Calculated properties

When a (01-12) slab of HfTiAl (P-3m1) is calculated with DFT-r2SCAN, the surface energy σ is 1.93 J/m^2.
We ran HSE06+D3 on GaSb15Br48 (Cm) and found that its net magnetic moment μ is 0.00 Bohr magnetons per atom.
We ran BEEF-vdW, on RPBE's structures on a (100) slab of TaPt3 (P21/m) and found that its ΔE_ads of O* (DFT, BEEF-vdW) is -0.79 eV.
When the (110) surface of pyrochlore La2Hf2O7 (Fd-3m) is calculated with DFT-r2SCAN, the χ (semilocal DFT) is 1.18 eV and the VBM depth below vacuum (semi-local functional) is 5.96 eV.
When MgNiSiO4 olivine is calculated with r2SCAN+U, the volume per atom is 10.3 A^3/atom.
We ran DFT-r2SCAN on the (111) surface of TiRh3 (Pm-3m) and found that its surface energy σ is 2.34 J/m^2.
We ran DFT-r2SCAN on Sc2O2S (P63/mmc) and found that its ΔEf is -3.34 eV per atom. As measured, it has a formation enthalpy of -1828 kJ/mol, or -3.789 eV/atom (hexagonal, 298 K).
We ran r2SCAN+rVV10 on Sr3WO6 (R-3) and found that its bulk modulus B is 113 GPa.